Calculated properties

Task: estimate the LDA result for CuGaP$_{2}$Se$_{6}$ monolayer, CuInP$_{2}$S$_{6}$ structure type (in a form that is antipolar, with alternate rows of cells reversed, on the polar form's lattice) (remark: not checked against measurements).
Answer: energy relative to the polar form -38.1 meV per 10-atom cell